ordered Mg0.8Hg0.2O (space group #12) | DFT-PBEsol | directional harmonic mean hole mass ⟨1/mh*⟩⁻¹ 2.370 mₑ
CuCNSe (space group #186) | DFT (r2SCAN) | directional harmonic mean hole mass ⟨1/mh*⟩⁻¹ 0.581 mₑ | median energy of optical transitions 5.436 eV